## plumboselite (Pb$_{3}$SeO$_{5}$)
rVV10 results
theoretical smallest valence-to-conduction band gap at the same k-point: 2.394 eV

## Al$_{5}$AsP$_{3}$Sb in Cm, no. 8
LDA results
remark: doubtful: it includes the strain energy of another functional's geometry
E$_{f}$: -0.46 eV atom⁻¹

## Rb$_{2}$ZrCl$_{2}$I$_{4}$ in C2/m, no. 12
PBEsol results
remark: without LO-TO splitting
highest optical phonon frequency at Γ: 309 cm^-1

## Ga4SiGeTe2 in I-4
PET-OMat-S+D3(BJ) (machine-learned potential) results
E$_{f}$: -0.13 eV atom⁻¹

## BaNb$_{4}$O$_{6}$ in P4/mmm, no. 123, Ag substitutional on Nb (Ag$_{Nb}$) (5-fold site), 1/16 substitution
r²SCAN+SOC results
density of states within about 0.4 eV of the Fermi energy: 0.214 states/eV per atom

## Fe$_{3}$CoNi$_{12}$ in Amm2, no. 38
EAM (force field) results
shear modulus (VRH average): 72.85 GPa
Young's modulus (Voigt–Reuss–Hill average): 190.6 GPa
ω$_{max}$(Γ) of the simulation cell: 314.5 cm^-1
mixing enthalpy with respect to I4/mmm CoNi$_{3}$ and I4/mmm FeNi$_{3}$: -1.595 meV per atom
Poisson's ratio (Voigt–Reuss–Hill average): 0.308
longitudinal acoustic velocity (polycrystalline average): 5.480 km s⁻¹

## CaLa$_{13}$Zr$_{2}$ in P4/mmm, no. 123, far configuration
r2SCAN results
density of states within about 0.4 eV of the Fermi energy: 1.468 states/eV per atom

## Ir$_{3}$Rh$_{3}$Pt(10$\bar{1}$1) slab in R$\bar{3}$, no. 148, d$_{slab}$ = 11.2 Å
PBEsol results
density of states within about 0.2 eV of the Fermi energy: 1.299 states/eV per atom